Compound & Symmetry & Case & Theory & Result \\
\hline
Sr3FeN3 & P63/m & - & SCAN & density of states within about 0.4 eV of the Fermi level 0.144 states/eV per atom; largest spin moment on one atom 1.864 μB \\
Al$_{11}$NiTa$_4$ & C222 & +2% biaxial strain in the (001) plane, other dimensions held & LDA & density of states within about 0.4 eV of the Fermi level 0.389 states/eV per atom; energy relative to the unstrained cell 13.61 meV/atom; mean in-plane stress, positive in tension 6.989 GPa \\